Calculated properties

| compound | space group | theory | result |
|---|---|---|---|
| Cl2 Np1 Rb2 S2 | I4/mmm | r2SCAN+rVV10 | magnitude of e²qQ/h at the S site 1.76 MHz; highest S NQR frequency 0.879 MHz; principal component of the electric field gradient at the chlorine site 3.40 ×10²¹ V/m²; asymmetry parameter η of the Cl EFG tensor 0.00; magnitude of e²qQ/h at the Cl site 6.72 MHz; highest Cl NQR frequency 3.36 MHz |
| Ta2VPt | P42/mmc | DFT (r2SCAN) | magnitude of e²qQ/h at the V site 0.439 MHz; highest V NQR frequency 0.094 MHz; principal component of the electric field gradient at the platinum site -6.92 ×10²¹ V/m²; asymmetry parameter η of the Pt EFG tensor 0.96 |
| Cl6 Ir1 Li2 Na1 | R3 | DFT (r2SCAN) | magnitude of e²qQ/h at the Ir site 6.90 MHz; highest Ir NQR frequency 3.45 MHz |
| sodium aurate | Cmcm | DFT (r2SCAN) | magnitude of e²qQ/h at the Au site 104 MHz; highest Au NQR frequency 55.9 MHz |
| N1 O2 Sc6 | R3̄ | DFT (r2SCAN) | magnitude of e²qQ/h at the O site 0.743 MHz; highest O NQR frequency 0.223 MHz; principal component of the electric field gradient at the nitrogen site -1.48 ×10²¹ V/m²; magnitude of e²qQ/h at the N site 0.733 MHz; highest N NQR frequency 0.550 MHz |
| Ga5 Ir1 Sc3 | P6̄2m | DFT (r2SCAN) | magnitude of e²qQ/h at the Ir site 81.4 MHz; highest Ir NQR frequency 40.7 MHz |
| Au1 Ga3 Sr2 Zn4 | P4̄m2 | DFT (r2SCAN) | magnitude of e²qQ/h at the Au site 163 MHz; highest Au NQR frequency 81.5 MHz |
| Ba3 Ni1 O4 | R3̄ | r2SCAN+U | magnitude of e²qQ/h at the Ni site 22.7 MHz; highest Ni NQR frequency 11.3 MHz |
| Ga4 Ir1 Sr1 | Cmcm | DFT (r2SCAN) | magnitude of e²qQ/h at the Ir site 173 MHz; highest Ir NQR frequency 89.3 MHz |
| Al3 Au1 Ge2 Sr3 | P6̄2m | DFT (r2SCAN) | magnitude of e²qQ/h at the Au site 9.23 MHz; highest Au NQR frequency 4.62 MHz |
| F5 Hg2 Mo1 | C2/m | r2SCAN+U | magnitude of e²qQ/h at the Mo site 1.42 MHz; highest Mo NQR frequency 0.398 MHz |
| Au1 La4 Na1 O8 | Cmmm | DFT (r2SCAN) | magnitude of e²qQ/h at the Au site 369 MHz; highest Au NQR frequency 185 MHz |
| Cu1 Ir1 Pt1 S4 | Imma | DFT (r2SCAN) | magnitude of e²qQ/h at the Ir site 245 MHz; highest Ir NQR frequency 123 MHz |
| Br9 Ca1 Hg2 Rb3 | P3̄m1 | r2SCAN+rVV10 | magnitude of e²qQ/h at the Hg site 1.17 MHz; highest Hg NQR frequency 0.583 MHz |
| Co1 In2 Ir1 La6 | I4/mmm | DFT (r2SCAN) | magnitude of e²qQ/h at the Ir site 135 MHz; highest Ir NQR frequency 67.4 MHz |
| Au1 Ca3 Ni1 | C2/m | DFT (r2SCAN) | magnitude of e²qQ/h at the Au site 181 MHz; highest Au NQR frequency 93.2 MHz |
| NiAuF5 | C2/c | r2SCAN+U | magnitude of e²qQ/h at the Au site 360 MHz; highest Au NQR frequency 186 MHz |
| ordered Ta₁.₅Nb₀.₅Os | Cmmm | DFT (r2SCAN) | magnitude of e²qQ/h at the Os site 343 MHz; highest Os NQR frequency 172 MHz |
| S1 Y4 Zn2 | C2/m | DFT (r2SCAN) | magnitude of e²qQ/h at the S site 1.47 MHz; highest S NQR frequency 0.800 MHz |
| Ir1 Lu1 Si1 | Pnma | DFT (r2SCAN) | magnitude of e²qQ/h at the Ir site 308 MHz; highest Ir NQR frequency 170 MHz |
| BaIr4In6 | I-42m | DFT (r2SCAN) | magnitude of e²qQ/h at the Ir site 383 MHz; highest Ir NQR frequency 196 MHz |
| Co1 Ir6 Mn1 | P4/mmm | DFT (r2SCAN) | magnitude of e²qQ/h at the Co site 3.18 MHz; highest Co NQR frequency 0.682 MHz |
| Al7 Au3 Lu1 | R3̄c | DFT (r2SCAN) | magnitude of e²qQ/h at the Au site 79.5 MHz; highest Au NQR frequency 43.6 MHz |
| Ag2 Au2 Mg2 Sc1 Zr1 | P4̄m2 | DFT (r2SCAN) | magnitude of e²qQ/h at the Au site 34.0 MHz; highest Au NQR frequency 17.7 MHz |